DFT results

formula, case, method, remark, mean Born effective charge of O along a [e], mean Born effective charge of O along b [e], mean Born effective charge of O along c [e]
rutile TiO2 with 2 Al_Ti and 1 V_O per 16-f.u. cell, "most stable configuration found, (001)-oriented film, +2% in-plane biaxial strain, Cm symmetry, axes of the ideal rutile cell, a ≤ b", PBEsol on r2SCAN+rVV10 geometries, not checked against measurements; the rutile cell can't hold a distortion that may lower it, -2.63, -2.63, -3.43